Computed values

With MACE-MPA-0 (machine-learned potential), we obtain for PtAlIn₃Ga (space group I2₁2₁2₁) an arithmetic mean of the Voigt and Reuss shear moduli of 20.00 GPa, a Young's modulus (Voigt–Reuss–Hill average) of 53.89 GPa, a highest phonon frequency at q = 0 for the cell used in the calculation of 239.9 1/cm, an E_mix (ref. PtAl₄Ga and PtIn₄Ga, both P4/mmm) of 42.58 meV per atom, a Poisson's ratio ν_H in the Hill approximation of 0.347 and an isotropic aggregate V_P of 3.306 km s⁻¹.

With DFT-r2SCAN, we obtain for Pt on the Pd site (PtPd) (site 2 of 3) in IrPd₅ (space group P-6m2) (site fraction 1/45) a lattice constant a of 2.743 Å, a unit cell dimension c of 13.65 Å, a ⟨d_NN⟩ (dopant site, 12-fold coordination) of 2.769 Å and a per-atom volume change ΔV/V_0 of 0.030 %.